According to PBE+D3(BJ), a two-dimensional crystal of BiSbS3 has an electron affinity (EA) of 5.24 eV.
According to WC, ordered Hg0.5Zn0.5Te (P3m1, #156) (remark: without LO-TO splitting) has a highest Γ-point phonon frequency of 174 cm⁻¹.
According to r2SCAN, CuMnAs (Pmm2, #25) (+1% (001) biaxial strain) has a magnetic moment of 1.15 Bohr magnetons per atom.
According to PBEsol, ordered CuIn0.5Al1.5 (Fmm2, #42) (shear strain of +2.25% between the [001] and [010] directions) has an average distance from each atom to its closest neighbor of 2.565 angstrom, a minimum first-shell distance around In of 2.680 angstrom and a first-shell In bond distance (max.) of 3.401 angstrom.
At the LDA level, In6PAs5 (P3m1, #156) shows a heat of formation of -0.20 eV per atom.
According to Tersoff (force field), ordered Si0.5Ge0.5 (Imm2, #44) (-2.25% (100) biaxial strain) has an E_strained − E_unstrained of 13.54 meV per atom and a direction-averaged in-plane stress σ_ip (positive for tension) of -4.652 GPa.
According to PBE, Ru6Rh7Co (P3m1, #156) (+2% equibiaxial strain in (0001), other strain components zero) has a density of states within about 0.4 eV of the Fermi energy of 1.292 states/eV per atom, an electron spin polarization in an energy window around E_F of -1.53 %, a maximum spin magnetic moment on a single atom of 1.608 μB and a direction-averaged in-plane stress σ_ip (positive for tension) of 11.41 GPa.
At the PBEsol level, BeCd3Zn2S6 (P3m1, #156) shows a D_calc of 4.398 g/cm3, an average distance from each atom to its closest neighbor of 2.334 angstrom, a cell parameter a of 3.872 angstrom, a length of lattice vector c of 19.46 angstrom and a mean Be-site bond distance (CN = 4) of 2.251 angstrom.
At the r2SCAN level, Cu2Al3 (P-3m1, #164) (-0.8% (0001) biaxial strain) shows an average volume per atom of 14.3 Å³/atom.
At the PBEsol level, Ga3BAs3Sb (Cm, #8) shows a heat of formation of -0.03 eV per atom.
According to PBE, Hf6Fe16Si7 (Fm-3m, #225) has a magnetic moment of 0.18 Bohr magnetons per atom.
According to r2SCAN, Ba2MgCr3O9 (Fmm2) has a maximum spin magnetic moment on a single atom of 2.230 μB.
According to MACE-MPA-0 (machine-learned potential), SrNi2Ag3 (P6/mmm, #191) has a heat of formation of 0.02 eV per atom.
At the rSCAN level, Pb2ZrSnSe6 (Cm) shows a heat of formation of -0.72 eV per atom.
At the bond-order (force field) level, zinc-blende GaAs (uniaxial strain ∥ [110]: +3%, transverse dimensions constant) shows an E_strained − E_unstrained of 8.239 meV per atom and a longitudinal stress in uniaxial tension (+) or compression (−) of 3.803 GPa.
At the PBEsol level, Zn2BVAs4 (I-4) shows a cell parameter a of 5.348 angstrom, a length of lattice vector c of 10.87 angstrom, a D_calc of 5.259 g/cm3 and an average distance from each atom to its closest neighbor of 2.206 angstrom.